DFT results

- MeOH adsorbed on 4H-SiC(0001), with one H on each top Si atom, coverage 1.02 per nm², intact: rev-vdW-DF2//r2SCAN+rVV10 (remark: not checked against measurements) E_ad (negative values indicate attraction to the surface) -0.16 eV
- bare W(110), reaction [C5H13O2Si]* + Mo(CO)6 → [C5H13O2Si]Mo(CO)5* + CO at a full inhibitor layer of trimethoxy(propyl)silane (bound by Si(nPr)(OMe)3 → SiC5H13O2* + CH2O* + ½ H2; 2.0 per nm²), 1.48 nm² cell: rev-vdW-DF2//r2SCAN+rVV10 (remark: not checked against measurements; an unconfirmed saddle) transition-state energy relative to the separated reactants 1.17 eV, activation energy from the adsorbed state 1.73 eV